When a (010) slab of VNiGe (space group P2₁/m, no. 11) (10.1 Å film) is calculated with HSE06, the density of states within about 0.2 eV of the Fermi level is 0.499 states/eV per atom.